First-principles data

[LC-ωPBE-D3(BJ)/SMD//B3LYP-D4 with no outer waters and a literature proton hydration energy] acid dissociation [Ba(NO3)(H2O)8]⁺ ⇌ [Ba(NO3)(OH)(H2O)7] + H⁺ in water, ligand, in any protonation state: nitrate (remark: the same calculation in ωB97M-V/SMD missed its lab check; the method's mean absolute error on like measurements is 4.1 log units): pK_a at 25 °C = 20.0